Calculated properties

Q: What does r²SCAN give for Pd2OCl2 [I41/amd] (element: O, hole: whole)?
A: The distance of the first peak above the first inflection is 0.4 eV.

Q: What does r²SCAN give for Sr₂CuO₂Cl₂ [I4/mmm, no. 139] (element: O, hole: whole)?
A: The distance of the first peak above the first inflection is 0.5 eV.